LDA run on Tl3ClBr2 (space group P-3m1, no. 164) (remark: doubtful) finished: harmonic mean of the directional hole effective masses = 0.320 m_0
r2SCAN+D3(BJ) run on BeMg3SeS3 (space group Cm) (remark: doubtful) finished: harmonic mean of the directional hole effective masses = 0.801 m_0
rVV10 run on MgBiSbF12 (space group P1, no. 1) (remark: doubtful: two programs disagree under rVV10) finished: harmonic mean of the directional hole effective masses = 6.564 m_0
r²SCAN run on SrCuP (space group F-43m) finished: harmonic mean of the directional hole effective masses = 0.382 m_0